Simulation summary

We ran r2SCAN on neutral molybdenum on the tantalum site (Mo_Ta) (next to 3 Co, 4 Mo and 1 Ru) in Ta₄Mo₂RuCo (space group R3̄m) (32-atom supercell) and found that its mean outward shift of the defect site's first shell of neighbours is -0.017 Å and its largest shift of a host atom is 0.040 Å.

When a nitrogen-for-oxygen substitution (N_O) in Ni₃Sb₄O₆F₆ (space group I4̄3m) (on 1 of 12 sublattice sites) is calculated with r²SCAN+rVV10 (remark: not the ground state; doubtful: the run may have ended in a false, metastable or unconverged electronic or spin state), the net spin moment of the cell is 13 μB and the largest spin moment on one atom is 1.893 μB.

We ran r2SCAN on Zr₂N (space group I4₁/amd) and found that its density of states within about 0.2 eV of the Fermi level is 0.401 states/eV per atom.

When a rhenium-for-tungsten substitution (Re_W) (next to 3 Mo, 2 Nb and 3 W) in ordered NbW₂.₅Mo₂.₅ (space group C2/m) (6.67% Re substitution) is calculated with HSE06, the density of states within about 0.4 eV of the Fermi level is 0.370 states/eV per atom.

We ran PBEsol on an antimony-for-bismuth substitution (Sb_Bi) (3-fold site) in Bi₂AsS₂ (space group C2/m) (12.5% Sb substitution) and found that its calculated gap between filled and empty levels is 0.088 eV.

When the (100) surface of RuIn3 (space group Pnma) (3.6 Å film) is calculated with HISS, the work function is 3.39 eV.

We ran LDA on ordered MgIn₀.₅Ga₀.₅ (space group P4/mmm) and found that its density of states within about 0.4 eV of the Fermi level is 0.388 states/eV per atom.

We ran SCAN+rVV10 on Sr₃ZnTa₂O₉ (space group P3̄m1) (remark: doubtful: it includes the strain energy of another functional's geometry) and found that its formation energy is -3.17 eV/atom.

When Tl₂InN₃O₆ (space group C2) is calculated with LDA (remark: doubtful: it includes the strain energy of another functional's geometry), the formation energy is -0.60 eV/atom.

When CaZnSi (space group P6₃/mmc) is calculated with PBEsol+D3, the density of states within about 0.4 eV of the Fermi level is 0.285 states/eV per atom.

We ran vdW-DF-C09 on In substituting for Sn in CdSnS2 (space group P4/mmm) (1 in 8) and found that its substitution energy is -0.01 eV.

We ran HSE06 on MgGa₂GeO₆ (space group C2/c) and found that its shortest distance between two atoms is 1.742 Å.